Simulation summary

With r2SCAN, we obtain for K2Ag(CO3)2 [C2/m] a mh* along b of 0.17 mₑ and a mh* (22° from c*) of 48 mₑ.
With r2SCAN, we obtain for Y2Al2Sn [Cmmm] a G-modulus of 45.7 GPa, a Young's modulus E of 112 GPa, a Poisson's coefficient ν of 0.22, a mass per unit volume of 5.06 g/cm3, a B of 66.2 GPa and an AU of 0.67.